Simulation summary

With r²SCAN ΔSCF on r²SCAN+rVV10 geometries, we obtain for a surface O atom (bonded to H and Si, and to Mg of the adsorbate; donating an H bond to Cl; level with the adsorbate-free surface's top heavy atom; one of 2 alike) beside the adsorbed product of the step Mg-O-H* + HfCl4 → Mg-O-HfCl3* + HCl (earlier: MgCp2 binds at O-H and loses Cp as CpH, then H2O replaces the grafted group's Cp with OH, releasing CpH) on (101) face of alpha-cristobalite SiO2 carrying 4.9 hydroxyls per square nanometre as single silanols (coverage 0.61 per nm²) (remark: its lab check passed, but had no case like this; the product may have lower forms) an O 1s binding energy (referenced to the vacuum level of the adsorbate-free surface, calibrated to one measured line) of 539.12 eV, an oxygen 1s core-electron binding energy shift (ΔCEBE) from the same level in the substrate of 1.15 eV, an initial-state part of BE(O 1s) − BE(substrate O 1s) of 0.84 eV and an O 1s core-level shift from the substrate line (final-state part only) of 0.31 eV.